First-principles data

HfMn3NbTi in No. 139; rVV10 (remark: doubtful: it includes the strain energy of another functional's geometry); E_form: -0.18 eV per atom
Au6La6Ni6SbSn11 in No. 35; optB88-vdW; N(E) within ~0.4 eV of EF: 0.435 states/eV per atom
AgScZn2 in No. 225, neutral vacancy on the Sc sublattice, simulation box of 32 atoms; GGA-PBEsol; N(E) within ~0.4 eV of EF: 0.434 states/eV per atom
CaCo2P2 in P3221, As substituting for P, 5.56% As; GW (G0W0@HSE06); calculated largest gap near EF: 0.957 eV; calculated gap between the highest occupied and lowest unoccupied levels: 0.957 eV
NbO6SnTa (010) in No. 8, 5.8 Å thick; HSE06; specific surface energy: 0.48 J/m^2
C2LiLuO6 in No. 148, Ba-for-Lu substitution, 1 in every 4 substituted; optB88-vdW; cell spin magnetic moment: 1 μ_B; maximum local spin moment: 0.060 μ_B
AlCuRhSc (110) in No. 216, 10.9 Å thick; r²SCAN; average distance from each atom to its closest neighbor: 2.606 Å; slab thickness between the outermost nuclei: 9.054 Å; shortest interatomic distance: 2.528 Å
Co2FeSi in Fm-3m, Hf substituting for Fe, 1 in 8; PBEsol+DMFT; max. long-lived d moment (PM state): 2.484 μ_B; largest instantaneous d-electron local moment: 2.697 μ_B